Simulation summary

scalar-relativistic Hartree-Fock gives a free pair of neutral carbon and iodine atoms (lowest electronic state found, head-on collision, vs. center-of-mass energy) (remark: not checked against measurements) a minimum internuclear distance at a collision energy of 1000 eV of 0.4383 angstrom and a minimum internuclear distance at a collision energy of 3000 eV of 0.2765 angstrom.

scalar-relativistic CCSD(T) gives a free pair of neutral iridium and gold atoms (lowest electronic state found, head-on collision, vs. center-of-mass energy) (remark: not checked against measurements; lacks spin-orbit coupling, which matters here; less sure, as one determinant describes the pair poorly) a minimum internuclear distance at a collision energy of 3 eV of 1.917 angstrom, a minimum internuclear distance at a collision energy of 10 eV of 1.740 angstrom and a minimum internuclear distance at a collision energy of 30 eV of 1.524 angstrom.

scalar-relativistic ωB97M-V gives a free pair of neutral chromium and niobium atoms (lowest electronic state found, head-on collision, vs. center-of-mass energy) (remark: not checked against measurements) a minimum internuclear distance at a collision energy of 1000 eV of 0.585 angstrom and a minimum internuclear distance at a collision energy of 3000 eV of 0.4047 angstrom.

scalar-relativistic LDA gives a free pair of neutral neon and krypton atoms (lowest electronic state found, head-on collision, vs. center-of-mass energy) (remark: the same calculation in r2SCAN missed its lab check on noble gases' repulsion below 80 eV) a minimum internuclear distance at a collision energy of 1 eV of 2.139 angstrom, a minimum internuclear distance at a collision energy of 3 eV of 1.870 angstrom, a minimum internuclear distance at a collision energy of 10 eV of 1.541 angstrom, a minimum internuclear distance at a collision energy of 30 eV of 1.203 angstrom, a minimum internuclear distance at a collision energy of 100 eV of 0.893 angstrom and a minimum internuclear distance at a collision energy of 300 eV of 0.674 angstrom.

scalar-relativistic MP2 predicts that a free pair of neutral sulfur and lead atoms (lowest electronic state found, head-on collision, vs. center-of-mass energy) (remark: not checked against measurements) has a minimum internuclear distance at a collision energy of 300 eV of 0.855 angstrom, a minimum internuclear distance at a collision energy of 1000 eV of 0.614 angstrom and a minimum internuclear distance at a collision energy of 3000 eV of 0.4281 angstrom.

scalar-relativistic Hartree-Fock predicts that a free pair of neutral cobalt and molybdenum atoms (lowest electronic state found, head-on collision, vs. center-of-mass energy) (remark: not checked against measurements) has a minimum internuclear distance at a collision energy of 10 eV of 1.665 angstrom, a minimum internuclear distance at a collision energy of 30 eV of 1.291 angstrom, a minimum internuclear distance at a collision energy of 100 eV of 1.016 angstrom, a minimum internuclear distance at a collision energy of 300 eV of 0.801 angstrom, a minimum internuclear distance at a collision energy of 1000 eV of 0.600 angstrom and a minimum internuclear distance at a collision energy of 3000 eV of 0.4204 angstrom.

scalar-relativistic ωB97M-V gives an isolated pair of neutral Fe and Y atoms (lowest electronic state found, head-on collision, by centre-of-mass energy) (remark: not checked against measurements) a minimum internuclear distance at a collision energy of 1 eV of 1.750 angstrom, a minimum internuclear distance at a collision energy of 3 eV of 1.616 angstrom, a minimum internuclear distance at a collision energy of 10 eV of 1.418 angstrom, a minimum internuclear distance at a collision energy of 30 eV of 1.227 angstrom, a minimum internuclear distance at a collision energy of 100 eV of 0.998 angstrom and a minimum internuclear distance at a collision energy of 300 eV of 0.797 angstrom.

scalar-relativistic r²SCAN predicts that an isolated pair of neutral Cu and Pb atoms (lowest electronic state found, head-on collision, by centre-of-mass energy) (remark: not checked against measurements; lacks spin-orbit coupling, which matters here) has a minimum internuclear distance at a collision energy of 1 eV of 1.897 angstrom, a minimum internuclear distance at a collision energy of 3 eV of 1.804 angstrom, a minimum internuclear distance at a collision energy of 10 eV of 1.625 angstrom, a minimum internuclear distance at a collision energy of 30 eV of 1.404 angstrom, a minimum internuclear distance at a collision energy of 100 eV of 1.147 angstrom and a minimum internuclear distance at a collision energy of 300 eV of 0.910 angstrom.

scalar-relativistic MP2 gives a free pair of neutral sodium and bismuth atoms (lowest electronic state found, head-on collision, vs. center-of-mass energy) (remark: not checked against measurements) a minimum internuclear distance at a collision energy of 1000 eV of 0.557 angstrom and a minimum internuclear distance at a collision energy of 3000 eV of 0.383 angstrom.

scalar-relativistic LDA gives a free pair of neutral selenium and tantalum atoms (lowest electronic state found, head-on collision, vs. center-of-mass energy) (remark: not checked against measurements; lacks spin-orbit coupling, which matters here) a minimum internuclear distance at a collision energy of 1 eV of 1.714 angstrom, a minimum internuclear distance at a collision energy of 3 eV of 1.672 angstrom, a minimum internuclear distance at a collision energy of 10 eV of 1.565 angstrom, a minimum internuclear distance at a collision energy of 30 eV of 1.393 angstrom, a minimum internuclear distance at a collision energy of 100 eV of 1.139 angstrom and a minimum internuclear distance at a collision energy of 300 eV of 0.902 angstrom.

scalar-relativistic Hartree-Fock predicts that an isolated pair of neutral Mg and Br atoms (lowest electronic state found, head-on collision, by centre-of-mass energy) (remark: not checked against measurements; the basis may hold a barely bound electron too tightly) has a minimum internuclear distance at a collision energy of 300 eV of 0.699 angstrom.

scalar-relativistic r²SCAN predicts that a free pair of neutral nickel and cadmium atoms (lowest electronic state found, head-on collision, vs. center-of-mass energy) (remark: not checked against measurements) has a minimum internuclear distance at a collision energy of 1 eV of 1.970 angstrom, a minimum internuclear distance at a collision energy of 3 eV of 1.826 angstrom, a minimum internuclear distance at a collision energy of 10 eV of 1.590 angstrom, a minimum internuclear distance at a collision energy of 30 eV of 1.354 angstrom, a minimum internuclear distance at a collision energy of 100 eV of 1.087 angstrom and a minimum internuclear distance at a collision energy of 300 eV of 0.842 angstrom.